wurtzite aluminium nitride (P6_3mc), Li_Al–Ca_Al center, charge -2, spin 1/2, about Cs symmetry, nucleus: Al with 4 N at 1.88 to 1.91 Å, 3.21 Å from the atom with the most spin | DD-PBE0 on HSE06 geometries | quadrupole coupling constant CQ(²⁷Al): 2.50 MHz | spin-up minus spin-down electron count in the atom's Voronoi cell: -0.001 electrons